bare α-Al2O3(0001), surface Al atom (bonded to 5 O; 1.5 Å below the adsorbate-free surface's top heavy atom) beside intact adsorbed MoF6, coverage 0.73 per nm² by HSE06 ΔSCF on r2SCAN+rVV10 geometries (remark: its lab check passed, but had no case like this; partly dissociated, with a bond stretched by over 18%; at best metastable, as a reacted form is lower; a bond of the surface opens) → Al 2p3/2 core-level shift with respect to the substrate line 0.25 eV